Calculated properties

Q: What does GGA-PBE give for rhombohedral copper silver oxide CuAg3O2 (#166)?
A: The Hill shear modulus is 2.95 GPa, the E_VRH is 8.73 GPa, the highest Gamma-point phonon wavenumber of the calculated cell is 617.2 1/cm, the mixing enthalpy with respect to Pn-3m Cu2O and Pn-3m Ag2O is -17.71 meV/atom and the VRH Poisson's ratio is 0.480.

Task: estimate the GGA-PBE result for Ba2MnO3 (C2/c) (remark: not the ground state).
Answer: Hill shear modulus 30.58 GPa, E_VRH 79.99 GPa, maximum spin magnetic moment on a single atom 3.676 μ_B, VRH Poisson's ratio 0.308, longitudinal wave velocity of the polycrystalline aggregate 4.376 km/s and transverse sound velocity v_t of the polycrystalline aggregate 2.307 km/s

Task: estimate the revPBE+D3 result for monoclinic In4Se3S (#12).
Answer: computed min. direct gap 0.647 eV

Task: estimate the SevenNet-l3i5+D3(BJ) (machine-learned potential) result for the (10-11) surface of KSbO3 (R-3) (4.5 Å film).
Answer: surface energy 0.72 J/m²

Task: estimate the GGA-PBE result for tetragonal Zn3STe2 (#119).
Answer: hole eff. mass (directional harmonic avg.) 0.213 m_e, Hill shear modulus 25.04 GPa, E_VRH 64.53 GPa, elastic stiffness coefficient c11 91.65 GPa and elastic stiffness coefficient c12 22.72 GPa

Q: What does r²SCAN give for a neutral B vacancy (site 2 of 2) in BN (P-6m2) (36-atom cell, B-rich) (remark: doubtful: it includes the strain energy of another functional's geometry)?
A: The E_f is 10.44 eV.

Q: What does GGA-PBEsol give for the (100) face of monoclinic intermetallic Fe2Ni (#12) (thickness t = 12.3 Å)?
A: The magnetization M is 1.89 μ_B/atom.

Q: What does SevenNet-0 (machine-learned potential) give for a substitutional Si impurity at the Ga site (Si_{Ga}) in beta-NiGa (1/16 substitution)?
A: The substitutional energy is -0.24 eV.

Task: estimate the PET-OMat-S+D3(BJ) (machine-learned potential) result for monoclinic Bi2SbAsS4I4 (#6) (remark: doubtful: the cell and its end members may not have kept one structure).
Answer: mixing enthalpy with respect to Pmc21 BiSbS2I2 and Pmc21 BiAsS2I2 0.644 meV/atom

Task: estimate the PBE+D3 result for the (111) surface of delta′-LiAl3 (Pm-3m) (14.0 Å film) (remark: doubtful: it includes the strain energy of another functional's geometry).
Answer: surface energy 1.08 J/m²

Q: What does r²SCAN give for a substitutional P impurity at the Si site (P_{Si}) (site 2 of 2) in trigonal Ge3Si (#156) (doped with 25% phosphorus)?
A: The unit cell dimension a is 3.988 angstrom, the unit-cell parameter c is 12.84 angstrom, the ⟨d_NN⟩ (dopant site, 4-fold coordination) is 2.392 angstrom and the relative change in mean atomic volume is 0.497 %.

Q: What does HSE06@PBE give for the (10-11) face of corundum-type Ga2O3 (thickness t = 6.2 Å)?
A: The computed min. direct gap is 4.446 eV.
Measurements on bulk Ga2O3 (α (corundum), R-3c) find a smallest direct gap of 5.3 eV.

Q: What does r2SCAN+SOC give for rock-salt ThN?
A: The DOS within ~0.4 eV of E_F is 0.443 states/eV per atom.

Task: estimate the PBE0 result for ZrO2 (P42/nmc).
Answer: computed widest band gap in the vicinity of the Fermi level 6.536 eV and computed ε(lowest unoccupied) − ε(highest occupied) 6.536 eV
Experimentally, it has a band gap of 5.8 eV (tetragonal).

Q: What does GGA-PBEsol give for monoclinic Hg4Zn2Se2STe3 (#6)?
A: The formation enthalpy is -0.26 eV per atom.

Task: estimate the PBE+D3(BJ) result for LiAg2Cd (Fm-3m).
Answer: DOS within ~0.2 eV of E_F 0.294 states/eV per atom and Fermi velocity averaged over the Fermi surface 12.11 10⁵ m/s

Q: What does vdW-DF2 give for cubic vanadium mercury germanide V6HgGe (#200)?
A: The maximum spin magnetic moment on a single atom is 0.007 μ_B.

Q: What does GGA-PBEsol give for the neutral Ga vacancy (V_{Ga}) in trigonal gallium aluminum nitride GaAlN2 (#156) (supercell of 36 atoms)?
A: The average outward movement of the atoms coordinating the defect site is 0.168 angstrom and the largest host-atom relaxation distance is 0.196 angstrom.

Q: What does HSE03 give for cubic copper silver chloride CuAg3Cl4 (#215)?
A: The computed bandgap energy is 1.89 eV.

Task: estimate the r²SCAN result for the (010) face of monoclinic gold selenide AuSe (#12) (thickness t = 3.7 Å).
Answer: DOS within ~0.2 eV of E_F 0.180 states/eV per atom

Q: What does RPBE give for the (110) face of tetragonal intermetallic CrAu4 (#87) (thickness t = 9.2 Å)?
A: The vacuum work function is 4.50 eV.

Task: estimate the rVV10 result for triclinic SiSn (#1).
Answer: DOS within ~0.4 eV of E_F 0.105 states/eV per atom

Q: What does GGA-PBEsol give for the (100) face of monoclinic ZrTiGe2Si2 (#5) (thickness t = 6.6 Å)?
A: The DOS within ~0.2 eV of E_F is 0.578 states/eV per atom.

Q: What does GGA-PBEsol give for the (100) surface of Pt2Mo-type VNi2 (Immm) (3.7 Å film)?
A: The average nearest-neighbor distance is 2.348 angstrom, the distance between the top and bottom atomic planes of the slab is 2.362 angstrom and the separation of the closest pair of atoms is 2.196 angstrom.